Computed values

According to PBEsol, Sn₄Cu₃Au [No. 10] (+1.5% biaxial strain in the (001) plane) has a maximum first-shell bond length around gold of 2.819 Å and an εzz (z normal to the (001) plane) of -1.783 %.